Calculated properties

1. HfO₂ [No. 29], complex of Si on the Hf site and Si on the Hf site (Si_Hf–Si_Hf): HSE06 (remark: the host may rearrange around Si_Hf–Si_Hf(+2)) ε(2+/+) − E_v 0.65 eV, E_c − ε(2+/+) 5.44 eV
2. La2As4O9 [P-1], O vacancy, site 2i at 0.15 0.6 0.64: DD-RSH-CAM (remark: further charges may be stable) ε(2+/0) − E_v 3.07 eV, E_c − ε(2+/0) 2.80 eV, ε(0/-) − E_v 4.42 eV, E_c − ε(0/-) 1.45 eV, ε(-/2-) − E_v 4.74 eV, E_c − ε(-/2-) 1.13 eV
3. LuCu₂O₄ [No. 88], (211)-oriented surface, O-terminated, with Cu beneath, from the bulk band edges: HSE06 electron affinity (EA) 4.32 eV
4. 2H β-GaSe, F on the Se site (F_Se): HSE06 ε(+/0) − E_v 0.88 eV, E_c − ε(+/0) 1.00 eV, ε(0/-) − E_v 0.94 eV, E_c − ε(0/-) 0.94 eV
5. Sr₃Sc₂O₆ [No. 139]: r²SCAN V/N 15.0 Å3/atom
6. Hf6NiSb2 [P-62m], neutral Sb vacancy, Sb-rich: r²SCAN defect formation energy (no ionic relaxation) 4.52 eV, change in net magnetic moment 0.0 Bohr magnetons
7. Ag2GaAlO4 [P-3m1, #164], dysprosium atom occupying a silver lattice site: HSE06 (remark: further charges may be stable; 4f levels left out) ε(2+/+) − E_v 1.92 eV, E_c − ε(2+/+) 0.51 eV, ε(+/0) − E_v 2.41 eV, E_c − ε(+/0) 0.01 eV
8. C₄H₇ClN₂Na₂O₄S [No. 74], missing S atom (V_S): r²SCAN+rVV10 with HSE06 band edges ε(+/0) − E_v 0.04 eV, E_c − ε(+/0) 3.81 eV
9. Lu₃AlO₆ [No. 148], (112̄0)-oriented surface, terminated by half a layer of O, with Lu beneath, from the bulk band edges: HSE06 ionization potential 6.39 eV
10. MgBeO₂ [No. 33], N on the O site (N_O), 4a site at (0.11, 0.15, 0.43): HSE06 ε(3+/2+) − E_v 0.66 eV, E_c − ε(3+/2+) 5.89 eV, ε(2+/+) − E_v 1.09 eV, E_c − ε(2+/+) 5.46 eV, ε(+/0) − E_v 1.38 eV, E_c − ε(+/0) 5.18 eV
11. cinnabar (HgS) [P3221], Ni on Hg's site, in the growth that favours it most: r²SCAN+rVV10 with HSE06 band edges formation energy for E_F in the middle of the band gap 0.92 eV
12. PrMn₂Si₂ [No. 139], (103)-oriented surface, Mn-terminated, with Si beneath: r²SCAN (remark: 4f moments left out) μ_loc (topmost Mn atoms) 3.85 Bohr magnetons
13. double perovskite La₂ZnTiO₆, Li on the Zn site (Li_Zn): HSE06 ε(+/-) − E_v 0.48 eV, E_c − ε(+/-) 4.21 eV
14. Ag₂Al₂TeS₃ [No. 5], (110)-oriented surface, Ag-terminated, with S beneath, from the bulk band edges: HSE06 electron affinity (EA) 3.83 eV
15. C₄H₆HgN₈ [No. 88], (001)-oriented surface, terminated by half a layer of Hg, with N, 2 N (out of N₂H), CN, H (out of N₂H), H, H, C, half a layer of Hg and N beneath, from the bulk band edges: HSE06 electron affinity (EA) 2.76 eV
16. UCu₄Al₈ [No. 139], Al and Cu on each other's sites, charge: 0: r²SCAN energy cost of swapping two nearby atoms 0.46 eV